Formula & System & Functional & Remark & Average initial-state O 1s BE shift vs. the same atoms in the defect-free cell [eV] \\
\hline
low-density a-InGaZnO$_4$ model with ρ = 5.53 g·cm⁻³ & 12 O atoms (those within 4 Å of the defect) at an O vacancy holding one H (charge -1; as H on metal; the missing O was bonded to 3 In and 1 Zn; nearest metals In at 1.7 Å, Zn at 2.0 Å, In at 2.5 Å, In at 2.7 Å and In at 2.8 Å) & r2SCAN & not checked against measurements; a learned potential made the glass; it may ionize in a larger cell; metals trap two of the electrons, and in HSE06 such forms are almost never as stable as charge +1; without the cell's charged background, about 0.2 eV higher per unit of positive charge & -0.19 \\